Computed values

amorphous InGaZnO_x (In/Ga/Zn molar ratio 3/2/1), Ga atom (bonded to 5 O; 3.94 Å from the defect) at interstitial H (charge -1; as H on metal; nearest metals In at 1.8 Å, In at 1.9 Å, In at 2.7 Å, In at 3.0 Å and Zn at 3.2 Å); HSE06 on r2SCAN geometries (remark: such values missed their lab check; a learned potential made the glass; usually not the lowest form at this charge); ⁷¹Ga C_Q 19.6 MHz
SiH2SiH2 adsorbed on Si-terminated Mo3Si(110) precovered with 4.4 Cl per nm², 1.35 nm² cell; r2SCAN+rVV10//rev-vdW-DF2 (remark: the same calculation in rev-vdW-DF2 missed its lab check on clean surfaces); formation energy (reference species: SiH4(g), H2(g)) -2.23 eV; change in adsorption energy relative to the clean surface (positive = weaker binding) -0.22 eV